| Crystal | Symmetry | System | Theory | Remark | Result |
|---|---|---|---|---|---|
| intermediate of the gas-phase protolysis Pt(MeCp)(CH3)3 + HBr → Pt(MeCp)(CH3)2Br + CH4 | - | on the singlet surface, old Pt-C bond retained and new H-C bond formed, other reacting bonds absent | ωB97M-V//ωB97X-D3(BJ) | not checked against measurements | enthalpy at 298 K relative to the separated reactants 83.0 kJ/mol |
| amorphous In-Ga-Zn oxide (In:Ga:Zn = 3:1:1) | - | O atom (bonded to 4 In; 2.36 Å from the defect) at an O vacancy with one H 2.9 Å away (charge -1; as H on metal; the missing O was bonded to 2 In, 1 Ga and 1 Zn; the metals nearest to the vacant site are In at 1.4 Å, Ga at 1.7 Å, In at 2.5 Å, Zn at 2.5 Å and In at 3.6 Å) | LAK on r2SCAN geometries | such values missed their lab check; a learned potential made the glass; metals trap two of the electrons, and in HSE06 such forms are almost never as stable as charge +1 | quadrupole coupling C_Q of ¹⁷O 2.18 MHz |
| HfO2 on Si(001) | - | O atom (bonded to 2 Si at 1.72 to 1.77 Å and 1 Hf at 2.49 Å; 2.3 Å from the defect's centre; 0.6 Å into the amorphous HfO2 from the interface) at an O vacancy (charge 0; 1.0 Å into the amorphous HfO2 from the interface) in a stack | r2SCAN ΔSCF on HSE06 geometries | atoms' shifts narrowly missed their lab check; one small model of the interface | core-level O 1s binding-energy shift (relative to the mean line inside the amorphous HfO2 without the defect) 1.28 eV |
| rhodium aluminide | Pm-3m, no. 221 | sodium diffusion by exchange with a vacancy, replacing aluminum, with an aluminum-site vacancy as its partner | r2SCAN | this method missed its lab check; an upper bound | activation energy of diffusion at a fixed vacancy concentration 2.34 eV |
| reaction iPr-amd* → CH3CH(CH3)NCCH3* + CH3CH(CH3)N* on Al/Cu-terminated θ-CuAl2(101) | - | iPr-amd: N,N'-diisopropylacetamidinate | RPBE//rev-vdW-DF2 | not checked against measurements | reaction energy (each species adsorbed separately) -0.49 eV |
| MgZnO2 in space group Pmc2₁ doped to 1.3×10²¹ cm⁻³ with Nb on the Mg sublattice (6.25% of sites) | - | long-range-ordered alloy, regularly spaced neutral dopants, constrained to the pristine r2SCAN cell | r2SCAN | the same calculation in HSE06 missed its lab check | change from spin-orbit coupling in the optical effective mass (undoped host with as many electrons in rigid bands) 0.0 % |
| Si-Ge bond oxidation in an aqueous medium with H2SO5 as the oxidizing agent (SiGe represented by a SiH(OH)2-GeH3 cluster) | - | 3 extra waters included explicitly, relative to the preassociated etchant at 1 M, multistep oxidation path | PBE0-D3(BJ)/SMD//B3LYP-D4 | this method missed its lab check; ωB97M-V's barriers for Ge and SiGe are far above those from measured etch rates | Gibbs energy barrier at 25 °C (largest rise from the reactants or any minimum reached first) 61.6 kJ/mol; log10 of the Eyring rate per bond in s⁻¹ (25 °C, 1 mol/L of preassociated etchant) 2.0 |
| gaseous Cr(CO)4(N2)⁻ | - | doublet, anion of: tetracarbonyl(dinitrogen)chromium | ωB97X-D3(BJ) | - | highest Hirshfeld spin population on one carbonyl ligand 0.16; Hirshfeld spin population on the dinitrogen ligand 0.19 |
| a-In-Ga-O (cation ratio In:Ga = 1:1) | - | O atom (bonded to 2 In and 1 Ga; 2.96 Å from the defect) (the lower in coupling of 2 such) at interstitial H (charge -1; as H on metal; nearest metals In at 1.8 Å, In at 2.0 Å, Ga at 3.1 Å, Ga at 3.5 Å and Ga at 3.7 Å) | r2SCAN | such values missed their lab check; a learned potential made the glass; usually not the lowest form at this charge; the sign means little, as η is near 1 | quadrupole coupling C_Q of ¹⁷O 2.86 MHz; field-gradient asymmetry η 0.92 |
| α-Al2O3 | R-3c | C on O's site next to Y on Al's site, charge -1, spin 1/2, about C1 symmetry, nucleus: O with 3 Al at 1.81 to 1.95 Å and 1 Y at 2.12 Å, 4.2 Å from the atom with the most spin | HSE06 | - | principal ¹⁷O hyperfine value (smallest in size) -7.16 MHz; principal ¹⁷O hyperfine value (middle in size) -7.23 MHz; principal ¹⁷O hyperfine value (largest in size) -15.5 MHz; core-polarization part of the isotropic ¹⁷O hyperfine coupling 2.08 MHz |
| clean GaAs(110), strained by +3.0% in its plane | - | neutral C atom on As's site, 1.44 nm² cell | RPBE//r2SCAN+rVV10 | r2SCAN+rVV10 missed its lab check | segregation energy from the sixth atomic layer to the top atomic layer (negative if favourable) 0.11 eV; segregation energy from the sixth atomic layer to the second atomic layer (negative if favourable) -0.18 eV; segregation energy from the sixth atomic layer to the third atomic layer (negative if favourable) 0.06 eV; segregation energy from the sixth atomic layer to the fourth atomic layer (negative if favourable) -0.04 eV |
| 4H-SiC | P63mc | Cl on C's site next to vanadium (V, which isn't a vacancy) on Si's site, 4H polytype, charge +2, spin 1, on the quasi-cubic site of C and the quasi-cubic site of Si, about C3v symmetry, nucleus: Si with 4 C at 1.84 to 1.91 Å, 3.17 Å from the atom with the most spin, mean of 6 alike | DD-PBE0 on HSE06 geometries | the isotropic part lacks core polarization | isotropic ²⁹Si hyperfine coupling a -5.33 MHz; axial ²⁹Si hyperfine coupling b (A∥ = a + 2b) -0.49 MHz |
| magnesium interstitial in amorphous La2O3 | - | q = +2, midgap Fermi level, mean over the most stable site in each supercell | DD-PBE0 on r2SCAN geometries | not checked against measurements; a learned potential made the glass; the glass settled further in some cells | solution energy (against a free Mg atom) -5.36 eV |
| F⁻-assisted Ge–Si bond oxidation by H2O2 in water for the GeH3-SiH3 cluster model of SiGe | - | 3 extra waters included explicitly, relative to the preassociated etchant at 1 M, multistep oxidation path | PBE0-D3(BJ)/SMD//B3LYP-D4 | this method missed its lab check; ωB97M-V's barriers for Ge and SiGe are far above those from measured etch rates | Gibbs energy barrier at 25 °C (largest rise from the reactants or any minimum reached first) 95.7 kJ/mol; log10 of the Eyring rate per bond in s⁻¹ (25 °C, 1 mol/L of preassociated etchant) -4.0 |
| Si0.5Ge0.5(100)-(2×1) slab with every dimer atom bonded to a single Cl | - | etch step H(g) → H (on its neighbour Si), with the surface's Si-Si parted (the first reaction of H• near the Si-Si back bond of (*GeCl)(*Si)2SiCl), near the site: one Si atom starts bonded to Si at 2.36, Si at 2.36, Si at 2.39, Ge at 2.41 Å, 1.22 nm² cell | RPBE//r2SCAN+rVV10 | r2SCAN+rVV10 missed its lab check on barriers; another bond may react more easily; one random arrangement of the alloy; semilocal DFT tends to lower or remove radicals' barriers; the saddle may be that of another motion | activation barrier (from the adsorbed state) 0.11 eV; transition-state energy (relative to the separated reactants) 0.19 eV; reverse barrier 0.99 eV; overall barrier (largest rise from any state to a later one) 0.19 eV |
| ordered AlSb0.75As0.25 | P-43m, no. 215 | lanthanum incorporated on the aluminum sublattice, alloy with an ordered atomic arrangement | DD-RSH-CAM | - | distance from the La atom to its nearest neighbour, As (charge 0) 2.84 Å; displacement of the La atom from the lattice site (charge 0) 1.12 Å |